DFT results

PBE+D3(BJ) run on SbVN2Cl2 [R3m] finished: formation energy = -0.41 eV atom⁻¹
DFT-PBEsol run on NbAs [I41md], (100) surface, 6.9 Å film finished: nearest-neighbor distance averaged over all atoms = 2.541 Å, slab thickness between the outermost nuclei = 5.566 Å, closest atom–atom distance = 2.465 Å
SCAN run on monoclinic NaOH(010) slab [P21/m], 8.4 Å thick layer (remark: doubtful: it includes the strain energy of another functional's geometry) finished: specific surface energy = 0.54 J/m^2
DFT-PBEsol run on SiO2, (0001) film, about 13 Å thick, with S for the outermost O finished: nearest-neighbor distance averaged over all atoms = 1.649 Å, distance between the outermost atomic planes = 13.30 Å, distance from a substituent to the closest unsubstituted atom of the slab = 1.937 Å
PET-OMAD-S (machine-learned potential) run on LaS [I4/mmm] finished: maximum zone-centre phonon frequency ω_max of the modelled cell = 236.2 1/cm
HSE06@PBE run on GaAl2SbAs2 [I-4m2] finished: calculated minimum vertical band gap = 1.659 eV
PET-OMat-S+D3(BJ) (machine-learned potential) run on BiSbSe3 [R3m] finished: frequency of the lowest Γ-point optical mode (negative values denote imaginary frequencies) = 47.71 1/cm
PET-MAD-S 1.6 (machine-learned potential) run on Al3In [I4/mmm] finished: Hill-averaged shear modulus GH = 13.44 GPa, VRH Young's modulus = 38.07 GPa, C11 = 84.59 GPa, C12 = 73.46 GPa, C13 = 69.41 GPa, C33 = 91.62 GPa